With PET-MAD-S 1.6+D3(BJ) (machine-learned potential), we obtain for HgSe₂Te₂Zn₃ (Pmm2) (under uniaxial strain of +0.5% in the [100] direction) a volume of 27 Å³/atom.